Computed values

- amorphous SiO2 with 4.1 OH per 100 Å² of surface, tetrakis(dimethylamido)hafnium adsorbed on a full inhibitor layer of octylphosphonic acid (bound by OctPO3H2 + OH* → PC8H18O3* + H2O; 4.1 per nm²), 1.45 nm² cell: r2SCAN+rVV10 (remark: not checked against measurements; one patch of a glass that a learned potential made; the slab has a lower form) molecular adsorption energy (negative if bound) -0.80 eV
- clean TiN (100) facet, MoO2Cl2 adsorbed on a full inhibitor layer of 1,3-diisopropylimidazol-2-ylidene (bound by IiPr → C9H15N2* + ½ H2; 1.7 per nm²), 1.78 nm² cell: rev-vdW-DF2//r2SCAN+rVV10 (remark: not checked against measurements; its electronic state is in doubt) molecular adsorption energy (negative if bound) -3.33 eV
- amorphous HfO2 with 6.7 OH per 100 Å² of surface, (cyclopentadienyl)tris(dimethylamido)hafnium adsorbed on a full inhibitor layer of trimethoxy(phenyl)silane (bound by SiPh(OMe)3 + H* → SiC8H11O2* + CH4O; 2.5 per nm²), 1.19 nm² cell: HSE06-D3(BJ)//r2SCAN+rVV10 (remark: not checked against measurements; one patch of a glass that a learned potential made) molecular adsorption energy (negative if bound) -0.84 eV